{"formula": "reaction HfCl2(NH3)(g) + e⁻ → HfCl2(g) + NH3⁺(g) + 2e⁻", "xc": "r2SCAN-D4//ωB97X-D3(BJ)", "remark": "not checked against measurements", "thermochemical onset at 0 K [eV]": 10.87}
{"formula": "gas-phase ion-pair formation e⁻ + PH2(NEtMe) → PH(NEtMe)⁺ + H⁻ + e⁻", "xc": "PBE0-D3(BJ)//ωB97X-D3(BJ)", "remark": "not checked against measurements", "thermochemical onset at 0 K [eV]": 9.07}